amorphous Ga-Zn-O with Ga:Zn = 5:1, O atom (bonded to 2 Ga and 2 Zn; to 2 Ga and 1 Zn without the defect; 2.42 Å from the defect) at an O vacancy with one H 2.8 Å away (charge -1; as H on metal; the missing O was bonded to 3 Ga; the metals nearest to the vacant site are Ga at 1.5 Å, Ga at 1.6 Å, Ga at 2.3 Å, Ga at 2.9 Å and Ga at 3.1 Å) by r2SCAN meta-GGA (remark: not checked against measurements; a learned potential made the glass; metals trap two of the electrons; without the cell's charged background, about 0.2 eV higher per unit of positive charge; with the core hole its sign may differ) -> O 1s BE shift (initial state only) vs. mean O BE of the defect-free film -0.43 eV, defect-induced initial-state shift in the O 1s binding energy of the same atom -0.15 eV
gaseous CFBr2I, name: dibromofluoroiodomethane by binary-encounter-Bethe (BEB) theory on G0W0 levels//ωB97X-D3(BJ) (remark: not checked against measurements) -> k_ion (Maxwellian electrons, kBT = 2 eV) 5.4e-16 m³/s, k_ion (Maxwellian electrons, kBT = 3 eV) 4.3e-15 m³/s, k_ion (Maxwellian electrons, kBT = 5 eV) 2.6e-14 m³/s, k_ion (Maxwellian electrons, kBT = 10 eV) 1.3e-13 m³/s
CaF2 [Fm-3m, cubic], defect pair of substitutional Y on the Ca site and substitutional O on the F site (YCa–OF), charge 0, C3v symmetry, local vibrational mode: the highest of 2, mainly a stretch of Y-O by RPBE at r2SCAN's lattice -> harmonic frequency 565 cm⁻¹
amorphous InGaZnO4, O atom (bonded to 2 In, 1 Ga and 1 Zn; 2.68 Å from the defect) at an O vacancy holding two H (charge 0; as one H on metal and a hydroxyl; the missing O was bonded to 3 In; nearest metals In at 2.0 Å, In at 2.2 Å, In at 2.3 Å, Zn at 3.0 Å and In at 3.2 Å) by LAK on r2SCAN geometries (remark: such values missed their lab check; a learned potential made the glass; includes a lasting rearrangement of the glass) -> nuclear quadrupole coupling constant C_Q of ¹⁷O 1.59 MHz
solid Cu4Ni2(dmae)4(acac)2(OH)2Cl4, molecular crystal, space group P21/c, 2 formula units per primitive cell by PBE0-D4//rev-vdW-DF2 (remark: the same calculation in rev-vdW-DF2 missed its lab check on differences between like compounds; the crystal's electronic state is unsure) -> sublimation energy at 0 K without ZPE 226.6 kJ/mol, ΔH_sub(298 K) estimated as ΔE_static − 2RT 221.7 kJ/mol, D4 vdW part of the vibrationless sublimation energy 197.8 kJ/mol
an extra Au atom in amorphous HfSiO4, charge +2, Fermi level at mid-gap, mean over cells' lowest sites by HSE06 on r2SCAN geometries (remark: not checked against measurements; a learned potential made the glass) -> E_sol (ref. free Au atom) 0.45 eV
initially clean W(110) after adsorption of 14.2 Br atoms per nm², removal of one surface atom as WBr3(g), 0.85 nm² cell by RPBE//r2SCAN+rVV10 (remark: not checked against measurements; a rebuilt layer, which a real surface needn't reach; an upper bound) -> lowest removal energy found among the sites, with any ligands supplied by the surface -0.14 eV
N2O on the hfac-covered Ir(111) surface (1.9 hfac nm⁻²), 1.61 nm² cell, hfac: hexafluoroacetylacetonate by RPBE//rev-vdW-DF2 (remark: the same calculation in rev-vdW-DF2 missed its lab check on clean surfaces) -> adsorption energy (negative values indicate binding) 0.93 eV